Calculated properties

Crystal	Symmetry	Theory	Result
RbK7Ta8O24	Pm-3m	DFT (r2SCAN)	calculated energy band gap 2.68 eV
cubic BAs	F-43m	hybrid DFT (HSE06)	heat of formation -0.11 eV atom⁻¹